Computed values

compound & symmetry & system & method & result \\
\hline
orthorhombic Cs$_{2}$LiLa(BO$_{3}$)$_{2}$ & No. 57 & at 300 K & r2SCAN & heat-carrier mean free path (median) 5.5 nm; median τ of heat-carrying phonons 3.8 ps \\
ThFe4P12 & Im-3 & at 600 K & r2SCAN & heat-carrier mean free path (median) 18 nm \\